Simulation summary

According to DFT (PBEsol), tetragonal TeMoO₆ (P4mm, No. 99) (on the lattice of WMoO6) (remark: doubtful) has a lowest optical phonon frequency at Γ (imaginary shown as negative) of -119.8 1/cm.

According to PET-OMat-S (machine-learned potential), tetragonal WSi2 (I4/mmm) (-2.25% biaxial strain in the (100) plane) has a lowest optical phonon frequency at Γ (imaginary shown as negative) of 263.2 1/cm.

At the r2SCAN meta-GGA level, B2 RuAl (Pm-3m) (+2% uniaxial strain along [111]) shows a lowest optical phonon frequency at Γ (imaginary shown as negative) of 297.5 1/cm.

According to GFN1-xTB (tight binding), B20 CoSi (P213) (+2% uniaxial strain along [001], other dimensions held) has a lowest optical phonon frequency at Γ (imaginary shown as negative) of 155.3 1/cm.

According to PET-OMat-S (machine-learned potential), tetragonal PbTi₂SnO₆ (P4/mmm, No. 123) has a lowest optical phonon frequency at Γ (imaginary shown as negative) of -196.0 1/cm.

At the DFT (PBEsol) level, tetragonal Al₅P₄As (I4̄, No. 82) shows a lowest optical phonon frequency at Γ (imaginary shown as negative) of 133.8 1/cm.

According to DFT (PBE), wurtzite MgO (P6₃mc, No. 186) has a lowest optical phonon frequency at Γ (imaginary shown as negative) of 185.9 1/cm.

At the DFT (PBEsol) level, γ-Si3N4 (Fd-3m) shows a lowest optical phonon frequency at Γ (imaginary shown as negative) of 309.2 1/cm and a one-third of the trace of the high-frequency dielectric tensor of 5.314. Measurements on Si3N4 (amorphous) find an electronic permittivity of 4.2.